Calculated properties

Formula & System & Method & Average clamped static dielectric constant & Smallest principal static relative permittivity, strain-clamped & Intermediate principal static dielectric constant at constant strain & Largest eigenvalue of the static dielectric tensor at fixed strain \\
\hline
monoclinic (P21/c) ZrO2 with In on 3.12% of the cation sites and Ta on 3.12% of the cation sites & stress-free, one quasi-random Zr30InTaO64 cell & DFT (r2SCAN) & 20.2 & 16.6 & 21.2 & 22.9 \\